DFT results

## Al$_3$Ga$_2$P$_3$Sb$_2$ [Imm2, #44]
DD-r2SCANH results
computed energy gap: 1.62 eV